Computed values

Formula  Space group  Case  Method  Remark  Result  lab value
CaAg2GeS4  I222, no. 23  -  MS0  -  formation energy per atom -0.74 eV/atom  -
MgTiGa2  P4/mmm, no. 123  -  DFT (LDA)  -  average volume per atom 15.5 Å^3/atom  -
CdHgZn3S5  Imm2, no. 44  lattice fixed to that of CdHgZn3Se5  DFT-HSE06  -  theoretical electronic band gap 1.71 eV  -
TlGaSSe  R3m  -  r2SCAN+D4  -  formation energy per atom -0.45 eV/atom  -
Cd2MnI5Cl  Cm, no. 8  uniaxial strain ∥ [100]: +1.5%  LDA+U  -  net magnetic moment μ 0.56 Bohr magnetons per atom  -
SnGe5S2Te4  Cm, no. 8  uniaxial ε_[100] = +2%, ε_⊥ = 0  DFT-r2SCAN  -  mean NN distance 2.692 Å; min. Te–1NN distance 2.775 Å; first-shell Te bond distance (max.) 3.556 Å  -
HgZnSe2  I-42d, no. 122  -  DFT-HSE06  -  formation energy per atom -0.59 eV/atom  -
Ge3C  P-3m1, no. 164  -  PET-OMat-S (machine-learned potential)  without LO-TO splitting  top zone-centre optical mode 834 cm-1  -
NbWSSe3  P3m1, no. 156  -  GFN1-xTB (tight binding)  doubtful: it relaxed to a cell whose proportions differ from the given one's by over 8%; without LO-TO splitting  top zone-centre optical mode 329 cm-1  -
NaCdIrH6  F-43m, no. 216  at a pressure of 5 GPa  HISS+SOC  without LO-TO splitting  top zone-centre optical mode 2217 cm-1  -
SnSiGe2  Pmm2  -  GAM  -  formation energy per atom 0.11 eV/atom  -
Sr2Mg2Pd2Sn3Ge  C2  -  DFT-PBEsol  -  bulk elastic modulus 61 GPa  -
Sr2CuZnO4  P4/mmm, no. 123  -1% isotropic strain within the (001) plane  CHGNet 0.3.0 (machine-learned potential)  without LO-TO splitting  top zone-centre optical mode 682 cm-1  -
ScAlN2  P4mm  -  DFT-r2SCAN  -  lowest optical-branch frequency at the BZ center (negative for an imaginary mode) 126.3 cm-1  -
NbRuIrCu  Pmmm, no. 47  -  SevenNet-l3i5 (machine-learned potential)  doubtful: it relaxed to a cell whose proportions differ from the given one's by over 8%  formation energy per atom -0.23 eV/atom  -
MgCdSSe  P63mc, no. 186  -  PET-OMat-S (machine-learned potential)  without LO-TO splitting  top zone-centre optical mode 328 cm-1  -
Lu2TiO5  C2/c, no. 15  -  DFT-HSE06  -  formation energy per atom -3.48 eV/atom  -
Sn2GeSi  R3m, no. 160  +1.5% isotropic strain within the (0001) plane  DFT-r2SCAN  -  strain perpendicular to the (0001) plane -0.633 %  -
BaSr3H4P4  Imm2, no. 44  -  MS-PBEl  -  formation energy per atom -0.74 eV/atom  -
NbS2  R3m, no. 160  lattice fixed to that of NbSe2  optB88-vdW  -  mean density of states in a window of roughly ±0.2 eV centred on E_F 1.121 states/eV per atom; Fermi velocity averaged over the Fermi surface 1.716 10⁵ m/s  -
B2NP  P-4m2  at 6 GPa  TASK  -  theoretical electronic band gap 0.69 eV  -
Cd2MgZnS2Se2  Pm  -  DFT-r2SCAN  -  m_e* 0.17 m0  -
Ta3Si  I4/mmm, no. 139  lattice fixed to that of Zr3Si  r2SCAN+rVV10  -  theoretical electronic band gap 0.00 eV  unstrained Ta3Si (A15, Pm-3n): band gap 0 eV (a metal, no gap)
Y4Lu2WO12  P-1  -  DFT-r2SCAN  doubtful  m_e* 4.19 m0  -